1. Al on Ga's site with added H near the interface of amorphous SiO2 on β-Ga2O3(-201), 2.5 Å deep, β-Ga2O3 side of interface 1: DFT-r2SCAN (remark: one site in one model; not checked against measurements) binding energy (positive if bound) relative to interstitial H 5.2 Å into the β-Ga2O3 (Fermi level at mid-gap of β-Ga2O3) 0.12 eV, binding energy (positive if bound) relative to interstitial H 5.2 Å into the β-Ga2O3 (Fermi level at the CBM of β-Ga2O3) 0.12 eV